{"formula": "GaPBr4Cl4", "sg": "P-4m2", "xc": "r2SCAN+D4", "density [g/cm³]": 3.12, "energy above competing phases [meV/atom]": -1}
{"formula": "CaIn4I2Br4", "sg": "P4/mnc", "xc": "r2SCAN+rVV10", "density [g/cm³]": 4.84, "cohesive energy [eV/atom]": 3.00}
{"formula": "Nb2CuSe4", "sg": "P3m1", "xc": "r2SCAN+D4", "density [g/cm³]": 6.57, "energy above competing phases [meV/atom]": 35, "states at Fermi level [per eV per atom]": 0.42}
{"formula": "TeSeO4", "sg": "Ima2", "xc": "DFT (r2SCAN)", "density [g/cm³]": 4.76, "energy above competing phases [meV/atom]": -11, "cohesive energy [eV/atom]": 3.59, "observed": "TeSeO4 (Cc): density = 4.927 g/cm³ (X-ray diffraction)"}
{"formula": "Pt4CaSi4", "sg": "I4/m", "xc": "DFT (r2SCAN)", "density [g/cm³]": 9.70, "energy above competing phases [meV/atom]": 23, "cohesive energy [eV/atom]": 5.68, "states at Fermi level [per eV per atom]": 0.19}
{"formula": "InPt5Ge", "sg": "P4/mmm", "xc": "DFT (r2SCAN)", "density [g/cm³]": 16.88, "energy above competing phases [meV/atom]": -13, "cohesive energy [eV/atom]": 5.41, "states at Fermi level [per eV per atom]": 0.43}
{"formula": "ZrTeSe", "sg": "P-3m1", "xc": "r2SCAN+rVV10", "density [g/cm³]": 5.86, "energy above competing phases [meV/atom]": 13, "cohesive energy [eV/atom]": 5.03, "states at Fermi level [per eV per atom]": 0.20}
{"formula": "AgCs3Te2", "sg": "Cmcm", "xc": "DFT (r2SCAN)", "density [g/cm³]": 4.50, "energy above competing phases [meV/atom]": 39, "cohesive energy [eV/atom]": 2.55}
{"formula": "Cu2LaSb2", "sg": "P4/nmm", "xc": "DFT (r2SCAN)", "density [g/cm³]": 7.71, "energy above competing phases [meV/atom]": 91, "cohesive energy [eV/atom]": 3.94, "states at Fermi level [per eV per atom]": 0.27}
{"formula": "Au2SrSi2", "sg": "P4/nmm", "xc": "DFT (r2SCAN)", "density [g/cm³]": 8.95, "energy above competing phases [meV/atom]": 36, "cohesive energy [eV/atom]": 4.09, "states at Fermi level [per eV per atom]": 0.37}
{"formula": "hafnium carbodiimide", "sg": "C2/c", "xc": "r2SCAN+rVV10", "density [g/cm³]": 4.02, "energy above competing phases [meV/atom]": 64, "cohesive energy [eV/atom]": 6.52}
{"formula": "RuLi2Si3", "sg": "R3m", "xc": "DFT (r2SCAN)", "density [g/cm³]": 3.86, "energy above competing phases [meV/atom]": 86, "cohesive energy [eV/atom]": 4.24, "states at Fermi level [per eV per atom]": 0.21}
{"formula": "ZrTi2Hg", "sg": "P42/mmc", "xc": "DFT (PBEsol)", "density [g/cm³]": 8.79, "states at Fermi level [per eV per atom]": 0.89}
{"formula": "TlSr2BiS4", "sg": "P21/m", "xc": "r2SCAN+rVV10", "density [g/cm³]": 5.51, "cohesive energy [eV/atom]": 4.11}
{"formula": "double perovskite AuAgCs2Cl6", "sg": "I4/mmm", "xc": "DFT (r2SCAN)", "density [g/cm³]": 4.37, "energy above competing phases [meV/atom]": -19, "cohesive energy [eV/atom]": 2.87}
{"formula": "NiNdSb", "sg": "P6_3/mmc", "xc": "r2SCAN+rVV10", "density [g/cm³]": 8.03, "energy above competing phases [meV/atom]": 35, "states at Fermi level [per eV per atom]": 0.44}